Calculated properties

Within r²SCAN, LaCuZn3 [P63/mmc] is found to have a L* of 82, a color coordinate a* of 2, a colour coordinate b* of 1 and a metric chroma C*ab of 2.
Within r²SCAN, Sr3Mg7Pd4 [C2/m] is found to have a L* of 88, a color coordinate a* of -1, a colour coordinate b* of 10 and a metric chroma C*ab of 10.
Within r²SCAN, Sc4Pd2PtAg [R-3m] is found to have a L* of 71, a color coordinate a* of 13, a colour coordinate b* of 24 and a metric chroma C*ab of 27.
FePt2 [I4/mmm] was studied in r²SCAN, where its L* equals 86, its color coordinate a* equals 1, its colour coordinate b* equals 5 and its metric chroma C*ab equals 5.
Within r²SCAN, BaNi3Si2 [C2/m] is found to have a L* of 77, a color coordinate a* of 2, a colour coordinate b* of 9 and a metric chroma C*ab of 9.
Within r²SCAN, Y6ON5 [C2/m] is found to have a L* of 42, a color coordinate a* of -7, a colour coordinate b* of -18 and a metric chroma C*ab of 19.
YAuZn4 [Cmcm] was studied in r²SCAN, where its L* equals 84, its color coordinate a* equals 2, its colour coordinate b* equals 5 and its metric chroma C*ab equals 5.
Within r²SCAN, FeAl3 [Cmcm] is found to have a L* of 71, a color coordinate a* of -2, a colour coordinate b* of -1 and a metric chroma C*ab of 3.
Ti4GaSi7 [I-4m2] was studied in r²SCAN, where its L* equals 78, its color coordinate a* equals 0.00, its colour coordinate b* equals 2 and its metric chroma C*ab equals 2.
Within r²SCAN, YSc4 [I4/mmm] is found to have a L* of 74, a color coordinate a* of 2, a colour coordinate b* of 4 and a metric chroma C*ab of 4.
Within r²SCAN, Hf2ZrRh3 [P-3m1] is found to have a L* of 75, a color coordinate a* of 5, a colour coordinate b* of 14 and a metric chroma C*ab of 15.
Within r²SCAN, LaPd3Ge [Cmcm] is found to have a L* of 74, a color coordinate a* of 5, a colour coordinate b* of -2 and a metric chroma C*ab of 5.